According to HSE06, Hf3RhCo2Al3 [No. 189] has a calculated band gap of 0.00 eV.

According to HSE06, a ZrTi3Ge2(100) slab [No. 107] (3.7 Å film) has a calculated band gap of 0.00 eV.